Task: estimate the DFT (PBEsol) result for tetragonal C5Ta3TiV(110) surface in I4mm, tetragonal (film thickness 8.7 Å).
Answer: work function 3.78 eV

Task: estimate the DFT (r2SCAN) result for hexagonal HfMoSi(10-10) surface in P-62m, hexagonal (film thickness 6.1 Å).
Answer: work function 4.09 eV